First-principles data

According to r²SCAN molecular dynamics, the recoil ejection of Cl from the surface of initially adsorbate-free W(110) slab with Cl added at an areal density of 4.7 nm⁻² (primary knock-on atom Cl in the topmost position, 3 Cl–W bonds to the slab, directed along the normal toward vacuum, 0.85 nm² cell, 0 K) (remark: not checked against measurements) has an estimated outward kinetic energy of the ejected Cl atom after a recoil of 4.457 eV of 0.13 eV and an estimated outward kinetic energy of the ejected Cl atom after a recoil of 6.263 eV of 1.96 eV.

At the r²SCAN molecular dynamics level, the recoil ejection of Cl from the surface of initially bare TiN(100), then modified (N replaced by 3 Cl: 1.4 per nm²) (0.71 nm² slab at 0 K, outermost Cl launched along the outward normal, 1 bond to substrate Ti) (remark: not checked against measurements; the fragment may still share charge with the slab where its flight was stopped) shows an estimated outward kinetic energy of the ejected Cl atom after a recoil of 4.37 eV of 0.18 eV.